DFT results

We ran r2SCAN+rVV10 on a free-standing (101) slab of tetragonal (P42/nmc) ZrO2 with 6 cation layers (indexed on a 3.6 × 3.6 × 5.2 Å cell, with 2 H2O taken up on each face, doped with 2 Al for Zr and 1 O vacancy per 45 Å² cell, dopants in the outermost cation layer) (remark: not checked against measurements; includes a lasting rearrangement of the host) and found that its ΔE_sol vs. corundum and monoclinic ZrO2 is 0.285 eV per Al.